Computed values

| Formula | Symmetry | Theory | Result |
|---|---|---|---|
| NpRb3Te8Y3 | No. 166 | r²SCAN+rVV10 | abs(m_spin) on Np (SOC) 3.11 μB; net μ_spin (SOC) 2.91 μB per formula unit |
| NpPb2S6Tl3 | No. 12 | r²SCAN+rVV10 | abs(m_spin) on Np (SOC) 2.24 μB |
| Ce2Rb3Te6Th | No. 12 | r²SCAN+rVV10 | abs(m_spin) on Ce (SOC) 1.18 μB |
| Bi2CuO6Pt | No. 14 | r²SCAN+U | abs(m_spin) on Cu (SOC) 0.64 μB |
| CaEu2O6Te | No. 148 | DFT-r2SCAN | abs(m_spin) on Eu (SOC) 6.70 μB; net μ_spin (SOC) 13.94 μB per formula unit |
| BiO6Ru2 | No. 162 | DFT-r2SCAN | abs(m_spin) on Ru (SOC) 1.28 μB; abs(m_spin) on O (SOC) 0.19 μB |
| Co2Mg2Sn | No. 127 | DFT-r2SCAN | abs(m_spin) on Co (SOC) 1.52 μB |
| O12RuYb6 | No. 148 | DFT-r2SCAN | abs(m_spin) on Yb (SOC) 0.91 μB; abs(m_spin) on Ru (SOC) 1.65 μB; abs(m_spin) on O (SOC) 0.14 μB; net μ_spin (SOC) 9.44 μB per formula unit |
| Cl6NaW | No. 15 | r²SCAN+U+rVV10 | abs(m_spin) on W (SOC) 0.61 μB |
| F6PdTl3 | No. 87 | DFT-r2SCAN | abs(m_spin) on Pd (SOC) 0.58 μB |
| Ac2FeNpO8 | No. 2 | r²SCAN+U | abs(m_spin) on Fe (SOC) 2.56 μB; net μ_spin (SOC) 3.00 μB per formula unit |
| BaHgMnCl4 | P21/m | r²SCAN+U+rVV10 | abs(m_spin) on Mn (SOC) 4.29 μB |
| VCu5Au6 | Immm | DFT-r2SCAN | abs(m_spin) on V (SOC) 2.31 μB |
| V4AuGaN2 | P-6m2 | DFT-r2SCAN | abs(m_spin) on V (SOC) 0.69 μB; net μ_spin (SOC) 0.32 μB per formula unit |
| K2O12Os3U | No. 5 | DFT-r2SCAN | abs(m_spin) on Os (SOC) 0.59 μB |
| LaIr2O6 | P-31m | DFT-r2SCAN | abs(m_spin) on Ir (SOC) 0.53 μB; abs(m_spin) on O (SOC) 0.14 μB |
| KTlFeBr5 | C2/c | r²SCAN+U+rVV10 | abs(m_spin) on Fe (SOC) 3.86 μB |
| CoFr2Li2O4 | No. 2 | r²SCAN+U | abs(m_spin) on Co (SOC) 2.95 μB |
| NiTe8Ti4 | No. 12 | r²SCAN+rVV10 | abs(m_spin) on Ni (SOC) 0.34 μB |
| IrPd5V2 | No. 38 | DFT-r2SCAN | abs(m_spin) on Ir (SOC) 0.16 μB |
| Ra2LaCu2CoO7 | Pmmm | r²SCAN+U | abs(m_spin) on Cu (SOC) 0.58 μB; abs(m_spin) on Co (SOC) 1.70 μB |
| Pt6RhSn | No. 123 | DFT-r2SCAN | abs(m_spin) on Rh (SOC) 0.89 μB |
| As2Hf6Mn | No. 189 | DFT-r2SCAN | abs(m_spin) on Mn (SOC) 2.42 μB |
| Br8LaMnTl2 | No. 2 | r²SCAN+U+rVV10 | abs(m_spin) on Mn (SOC) 4.02 μB; net μ_spin (SOC) 4.01 μB per formula unit |